Simulation summary

Task: estimate the the study of doping limits (r2SCAN+rVV10, against HSE06's band edges) result for tetragonal Ag2MgSe4Sn in I-42m.
Answer: E_CBM − E_pin for n-type doping 0.22 eV and p-type dopability limit above the valence band edge 0.21 eV

Q: What does r2SCAN+rVV10 give for monoclinic barium disulfide in C2/c?
A: The magnetization M is 0.0 μB/atom.

Q: What does DFT-r2SCAN give for Li2Ti4O7(OH) in Pc?
A: The mass per unit volume is 3.65 g/cm³ and the E_coh per atom is 5.92 eV atom⁻¹.

Task: estimate the DFT-r2SCAN result for the (10-12) surface plane of hexagonal AlFe3Zr2 in P63/mmc.
Answer: E_surf 2.3 J m⁻²